{"formula": "aqueous Si(OH)₃-SiH₃ + H2O reaction assisted by HF (Si–Si cleavage in a cluster model of silicon)", "case": "associative pathway, 3 additional explicit waters, etchant concentration 1 mol/L", "xc": "r2SCAN-D4/SMD//B3LYP-D4", "remark": "this method missed its lab check; the change with temperature is unreliable", "log10 of the pseudo-first-order Eyring rate constant per bond in s⁻¹ at 80 °C and 1 mol/L etchant": -3.2}
{"formula": "the aqueous oxidation of the In-P bond of In(OH)2(H2O)-PH2 (a cluster model of InP) by H2O2 with H3O⁺", "case": "3 further explicit waters, etchant at 1 mol/L, its parts already together, multistep oxidation", "xc": "r2SCAN-D4/SMD//B3LYP-D4", "remark": "this method missed its lab check; the change with temperature is unreliable; the metal has fewer neighbors than in many solids, so may react far more easily than its film; the metal may hold too few waters; ωB97M-V's barriers on metals are below measured ones", "lg(k/s⁻¹) per bond from Eyring theory at 80 °C and c(preassociated etchant) = 1 mol/L": 3.3}
{"formula": "F⁻ attack on a Si(OH)₃-OSiF₃ cluster representing SiO₂ with Si–O bond rupture in aqueous medium", "case": "associative pathway, 3 additional explicit waters, etchant concentration 1 mol/L", "xc": "LC-ωPBE-D3(BJ)/SMD//B3LYP-D4", "remark": "this method missed its lab check; the change with temperature is unreliable", "log10 of the pseudo-first-order Eyring rate constant per bond in s⁻¹ at 80 °C and 1 mol/L etchant": 5.9}
{"formula": "wet-etch step in which aqueous HF₂⁻ breaks the Ge-H bond of SiGe (modeled as the cluster Ge(GeH₃)₂(SiH₃)-H)", "case": "with 3 extra water molecules treated explicitly, 1 mol L⁻¹ etchant, direct pathway involving no adduct", "xc": "r2SCAN-D4/SMD//B3LYP-D4", "remark": "this method missed its lab check; the change with temperature is unreliable; ωB97M-V's barriers for Ge and SiGe are far above those from measured etch rates", "log10 of the pseudo-first-order Eyring rate constant per bond in s⁻¹ at 80 °C and 1 mol/L etchant": -6.7}
{"formula": "aqueous oxidation of the Si-Si bond of SiH(OSiH3)(SiH3)-SiH3 (a cluster model of silicon's native oxide) by HO2⁻", "case": "3 additional explicit water molecules, 1 M etchant, stepwise oxidation", "xc": "PBE0-D3(BJ)/SMD//B3LYP-D4", "remark": "this method missed its lab check; the change with temperature is unreliable", "log10 of the pseudo-first-order Eyring rate constant per bond in s⁻¹ at 80 °C and 1 mol/L etchant": 6.3}
{"formula": "the aqueous cleavage of the Si-Si bond of SiH(OH)-SiH2 in the ring SiH(OH)(SiH2)3 (a cluster model of amorphous silicon) by HF", "case": "3 further explicit waters, etchant at 1 mol/L, associative path", "xc": "LC-ωPBE-D3(BJ)/SMD//B3LYP-D4", "remark": "this method missed its lab check; the change with temperature is unreliable", "log10 of the pseudo-first-order Eyring rate constant per bond in s⁻¹ at 80 °C and 1 mol/L etchant": 1.7}
{"formula": "the aqueous cleavage of the Si-N bond of Si(NH2)2F-NHSiH3 (a cluster model of silicon nitride) by H2F3⁻", "case": "3 further explicit waters, etchant at 1 mol/L, associative path", "xc": "ωB97M-V/C-PCM//B3LYP-D4", "remark": "this method missed its lab check; the change with temperature is unreliable; probably overstates the barrier, as another protonated group would leave first; ωB97M-V's Si-N barriers are far below those from measured etch rates", "log10 of the pseudo-first-order Eyring rate constant per bond in s⁻¹ at 80 °C and 1 mol/L etchant": 3.8}
{"formula": "wet-chemical step in which aqueous HF₂⁻ breaks the Si-Br bond on post-halogen-etch silicon (modeled as the cluster SiH₂(SiH₃)-Br)", "case": "associative pathway, 3 additional explicit waters, etchant concentration 1 mol/L", "xc": "PBE0-D3(BJ)/SMD//B3LYP-D4", "remark": "this method missed its lab check; the change with temperature is unreliable; rough, as its top isn't a saddle", "log10 of the pseudo-first-order Eyring rate constant per bond in s⁻¹ at 80 °C and 1 mol/L etchant": 6.6}
{"formula": "N(CH₃)₄⁺-assisted Ge–Si cleavage by aqueous OH⁻ in the Ge(SiH₃)(OH)₂-SiH₃ model of SiGe", "case": "1 M pre-complexed etchant, +3 explicit H2O, associative route", "xc": "LC-ωPBE-D3(BJ)/SMD//B3LYP-D4", "remark": "this method missed its lab check; the change with temperature is unreliable; ωB97M-V's barriers for Ge and SiGe are far above those from measured etch rates", "lg(k/s⁻¹) per bond from Eyring theory at 80 °C and c(preassociated etchant) = 1 mol/L": -0.5}
{"formula": "the aqueous cleavage of the In-O bond of In(OH)2(H2O)-OIn(OH)2(H2O) (a cluster model of In2O3) by HF2⁻ with NH4⁺", "case": "3 further explicit waters, etchant at 1 mol/L, its parts already together, a path on which the metal first binds the new group", "xc": "PBE0-D3(BJ)/SMD//B3LYP-D4", "remark": "this method missed its lab check; the change with temperature is unreliable; rough, as its top isn't a saddle; the metal has fewer neighbors than in many solids, so may react far more easily than its film; the metal may hold too few waters; ωB97M-V's barriers on metals are below measured ones; forms with a further bridge, which can be much lower, were left out", "lg(k/s⁻¹) per bond from Eyring theory at 80 °C and c(preassociated etchant) = 1 mol/L": 7.9}
{"formula": "reaction of HBr with GaCl₂(H₂O)–PH₂ (model compound for GaP) that cleaves the Ga–P linkage in aqueous solution", "case": "microsolvated by 3 additional H2O, c(preassociated etchant) = 1 mol/L, entering ligand first adds to the metal center", "xc": "PBE0-D3(BJ)/SMD//B3LYP-D4", "remark": "this method missed its lab check; the change with temperature is unreliable; the metal has fewer neighbors than in many solids, so may react far more easily than its film; the metal may hold too few waters; ωB97M-V's barriers on metals are below measured ones", "lg(k/s⁻¹) per bond from Eyring theory at 80 °C and c(preassociated etchant) = 1 mol/L": 7.5}
{"formula": "Si-N cleavage reaction in silicon nitride wet etching by aqueous HF₂⁻ (model cluster Si(OH)₂F-NHSiH₃)", "case": "associative pathway, 3 additional explicit waters, etchant concentration 1 mol/L", "xc": "r2SCAN-D4/SMD//B3LYP-D4", "remark": "this method missed its lab check; the change with temperature is unreliable; ωB97M-V's Si-N barriers are far below those from measured etch rates", "log10 of the pseudo-first-order Eyring rate constant per bond in s⁻¹ at 80 °C and 1 mol/L etchant": 7.4}
{"formula": "Si–N hydrolysis (cluster: Si(OH)₃-NHSi(CH₃)₃, model for: SiCN, reagent and solvent: water)", "case": "microsolvated by 3 additional waters, in pure water, associative channel", "xc": "PBE0-D3(BJ)/SMD//B3LYP-D4", "remark": "this method missed its lab check; the change with temperature is unreliable; ωB97M-V's Si-N barriers are far below those from measured etch rates", "log10(k_Eyring/s⁻¹) per bond at 80 °C in pure water": -0.2, "log10(k_Eyring/s⁻¹) per bond at 160 °C in pure water": 0.4}
{"formula": "reaction of HF with Si(OH)₃–OSiH₃ (model compound for SiO₂) that cleaves the Si–O linkage in aqueous solution", "case": "associative pathway, 4 additional explicit waters, etchant concentration 1 mol/L", "xc": "PBE0-D3(BJ)/SMD//B3LYP-D4", "remark": "this method missed its lab check; the change with temperature is unreliable", "log10 of the pseudo-first-order Eyring rate constant per bond in s⁻¹ at 80 °C and 1 mol/L etchant": 2.6}
{"formula": "aqueous cleavage of the Ge-O bond of GeH(GeH3)2-OH (a cluster model of germanium) by F⁻", "case": "associative pathway, 3 additional explicit waters, etchant concentration 1 mol/L", "xc": "LC-ωPBE-D3(BJ)/SMD//B3LYP-D4", "remark": "this method missed its lab check; the change with temperature is unreliable; rough, as its top isn't a saddle", "log10 of the pseudo-first-order Eyring rate constant per bond in s⁻¹ at 80 °C and 1 mol/L etchant": -1.9}
{"formula": "aqueous cleavage of the Si-O bond of Si(OH)2-O in the ring Si(OH)2O(Si(OH)2O)2 (a cluster model of strained SiO2) by water (helped by H3PO4)", "case": "associative pathway, 3 additional explicit waters, etchant concentration 1 mol/L", "xc": "r2SCAN-D4/SMD//B3LYP-D4", "remark": "this method missed its lab check; the change with temperature is unreliable", "log10 of the pseudo-first-order Eyring rate constant per bond in s⁻¹ at 80 °C and 1 mol/L etchant": 2.6, "log10 of the pseudo-first-order Eyring rate constant per bond in s⁻¹ at 160 °C and 1 mol/L etchant": 2.0}
{"formula": "the aqueous cleavage of the Si-Si bond of SiH2(OH)-SiH2BH3⁻ (a cluster model of boron-doped silicon) by OH⁻", "case": "3 further explicit waters, etchant at 1 mol/L, associative path", "xc": "PBE0-D3(BJ)/SMD//B3LYP-D4", "remark": "this method missed its lab check; the change with temperature is unreliable; continuum solvation is poor at so high a charge; B3LYP-D4 and ωB97M-V disagree, so the saddle may be misplaced", "log10 of the pseudo-first-order Eyring rate constant per bond in s⁻¹ at 80 °C and 1 mol/L etchant": -2.7}
{"formula": "Si–Ge bond oxidation in SiH(OH)₂-GeH₃ (SiGe model cluster) by aqueous HO₂⁻", "case": "3 additional explicit water molecules, 1 M etchant, stepwise oxidation", "xc": "r2SCAN-D4/SMD//B3LYP-D4", "remark": "this method missed its lab check; the change with temperature is unreliable; ωB97M-V's barriers for Ge and SiGe are far above those from measured etch rates", "log10 of the pseudo-first-order Eyring rate constant per bond in s⁻¹ at 80 °C and 1 mol/L etchant": 8.0}
{"formula": "hydrolytic cleavage of the silicon–oxygen bond of the low-k organosilicate model compound Si(OSiH₃)(CH₃)₂-OSiH₃ by H₃O⁺ in aqueous acid", "case": "associative pathway, 3 additional explicit waters, etchant concentration 1 mol/L", "xc": "r2SCAN-D4/SMD//B3LYP-D4", "remark": "this method missed its lab check; the change with temperature is unreliable; probably too high, as the hydronium must stay beside the bond", "log10 of the pseudo-first-order Eyring rate constant per bond in s⁻¹ at 80 °C and 1 mol/L etchant": -2.0, "log10 of the pseudo-first-order Eyring rate constant per bond in s⁻¹ at 160 °C and 1 mol/L etchant": -0.9}
{"formula": "Si-O bond-breaking reaction of water with the borosilicate glass model SiF₃-OB(OH)₂ in aqueous solution", "case": "microsolvated by 3 additional waters, in pure water, associative channel", "xc": "ωB97M-V/C-PCM//B3LYP-D4", "remark": "this method missed its lab check; the change with temperature is unreliable", "log10(k_Eyring/s⁻¹) per bond at 80 °C in pure water": 6.6, "log10(k_Eyring/s⁻¹) per bond at 160 °C in pure water": 6.4}
{"formula": "Si-N cleavage reaction in silicon nitride wet etching by aqueous H₂PO₄⁻ (model cluster Si(NHSiH₃)₂F-NHSiH₃)", "case": "associative pathway, 3 additional explicit waters, etchant concentration 1 mol/L", "xc": "r2SCAN-D4/SMD//B3LYP-D4", "remark": "this method missed its lab check; the change with temperature is unreliable; ωB97M-V's Si-N barriers are far below those from measured etch rates", "log10 of the pseudo-first-order Eyring rate constant per bond in s⁻¹ at 80 °C and 1 mol/L etchant": 6.0, "log10 of the pseudo-first-order Eyring rate constant per bond in s⁻¹ at 160 °C and 1 mol/L etchant": 5.3}
{"formula": "reaction of HF with SiHF₂–GeH₃ (model compound for SiGe) that cleaves the Si–Ge linkage in aqueous solution", "case": "associative pathway, 3 additional explicit waters, etchant concentration 1 mol/L", "xc": "PBE0-D3(BJ)/SMD//B3LYP-D4", "remark": "this method missed its lab check; the change with temperature is unreliable; ωB97M-V's barriers for Ge and SiGe are far above those from measured etch rates", "log10 of the pseudo-first-order Eyring rate constant per bond in s⁻¹ at 80 °C and 1 mol/L etchant": 1.7}
{"formula": "aqueous cleavage of the Si-O bond of Si(C3H7)(OH)2-OSiH3 (a cluster model of a low-k film or a silane's monolayer) by HF with H3O⁺", "case": "1 M pre-complexed etchant, +3 explicit H2O, associative route", "xc": "PBE0-D3(BJ)/SMD//B3LYP-D4", "remark": "this method missed its lab check; the change with temperature is unreliable", "lg(k/s⁻¹) per bond from Eyring theory at 80 °C and c(preassociated etchant) = 1 mol/L": 0.7}
{"formula": "Si–H oxidation in Si(SiH₃)₂(OH)–H (Si model cluster) by HO₂⁻(aq)", "case": "3 additional explicit water molecules, 1 M etchant, stepwise oxidation", "xc": "PBE0-D3(BJ)/SMD//B3LYP-D4", "remark": "this method missed its lab check; the change with temperature is unreliable", "log10 of the pseudo-first-order Eyring rate constant per bond in s⁻¹ at 80 °C and 1 mol/L etchant": 4.8}
{"formula": "Si–Si bond rupture on H₂O attack in aqueous medium (silicon represented by the cluster Si(SiH₃)₂(OH)–SiH₃)", "case": "2 additional explicit water molecules, pure water, direct pathway without an adduct", "xc": "ωB97M-V/C-PCM//B3LYP-D4", "remark": "this method missed its lab check; the change with temperature is unreliable", "log10(k_Eyring/s⁻¹) per bond at 80 °C in pure water": -7.7, "log10(k_Eyring/s⁻¹) per bond at 160 °C in pure water": -5.6}
{"formula": "the aqueous cleavage of the Si-Si bond of Si(OH)3-SiH3 (a cluster model of silicon) by OH⁻", "case": "2 further explicit waters, etchant at 1 mol/L, associative path", "xc": "LC-ωPBE-D3(BJ)/SMD//B3LYP-D4", "remark": "this method missed its lab check; the change with temperature is unreliable", "log10 of the pseudo-first-order Eyring rate constant per bond in s⁻¹ at 80 °C and 1 mol/L etchant": 5.6}
{"formula": "oxidation of the Ge–Si bond in the SiGe cluster model Ge(GeH₃)(SiH₃)(OH)-SiH₃ by H₂O₂ in aqueous solution", "case": "3 additional explicit water molecules, 1 M etchant, stepwise oxidation", "xc": "LC-ωPBE-D3(BJ)/SMD//B3LYP-D4", "remark": "this method missed its lab check; the change with temperature is unreliable; ωB97M-V's barriers for Ge and SiGe are far above those from measured etch rates", "log10 of the pseudo-first-order Eyring rate constant per bond in s⁻¹ at 80 °C and 1 mol/L etchant": -5.6}
{"formula": "aqueous-phase oxidation by Cl₂ of the Si-H bond in silicon modeled as a SiH(SiH₃)₂-H cluster", "case": "3 extra explicit waters, c(etchant) = 1 mol/L, oxidation in one step", "xc": "r2SCAN-D4/SMD//B3LYP-D4", "remark": "this method missed its lab check; the change with temperature is unreliable", "log10 of the pseudo-first-order Eyring rate constant per bond in s⁻¹ at 80 °C and 1 mol/L etchant": 5.1}
{"formula": "aqueous-phase oxidation by HOCl of the Si-H bond in silicon modeled as a Si(SiH₃)₃-H cluster", "case": "3 extra explicit waters, c(etchant) = 1 mol/L, oxidation in one step", "xc": "r2SCAN-D4/SMD//B3LYP-D4", "remark": "this method missed its lab check; the change with temperature is unreliable; B3LYP-D4 and ωB97M-V disagree, so the saddle may be misplaced", "log10 of the pseudo-first-order Eyring rate constant per bond in s⁻¹ at 80 °C and 1 mol/L etchant": -0.3}
{"formula": "aqueous cleavage of the In-O bond of In(OH)2(H2O)-OZn(OH)(H2O)2 (a cluster model of an oxide of In, Ga, Zn or Sn, such as IGZO or ITO) by oxalic acid", "case": "3 extra explicit H2O, [etchant] = 1 M, incoming ligand coordinates to the metal first", "xc": "PBE0-D3(BJ)/SMD//B3LYP-D4", "remark": "this method missed its lab check; the change with temperature is unreliable; the metal has fewer neighbors than in many solids, so may react far more easily than its film; the metal may hold too few waters; ωB97M-V's barriers on metals are below measured ones; forms with a further bridge, which can be much lower, were left out", "log10 of the pseudo-first-order Eyring rate constant per bond in s⁻¹ at 80 °C and 1 mol/L etchant": 7.5}
{"formula": "Ga–N hydrolysis (cluster: GaCl₂(H₂O)-NH₂, model for: GaN, reagent and solvent: water)", "case": "hydrolyzed in pure water, 3 more waters included explicitly", "xc": "ωB97M-V/C-PCM//B3LYP-D4", "remark": "this method missed its lab check; the change with temperature is unreliable; the metal has fewer neighbors than in many solids, so may react far more easily than its film; the metal may hold too few waters; ωB97M-V's barriers on metals are below measured ones", "log10(k_Eyring/s⁻¹) per bond at 80 °C in pure water": 5.1, "log10(k_Eyring/s⁻¹) per bond at 160 °C in pure water": 5.2}
{"formula": "aqueous cleavage of the Ge-O bond of Ge(OH)3-OSiH3 (a cluster model of SiGe's oxide) by two HF", "case": "1 M pre-complexed etchant, +3 explicit H2O, associative route", "xc": "LC-ωPBE-D3(BJ)/SMD//B3LYP-D4", "remark": "this method missed its lab check; the change with temperature is unreliable", "lg(k/s⁻¹) per bond from Eyring theory at 80 °C and c(preassociated etchant) = 1 mol/L": 3.5}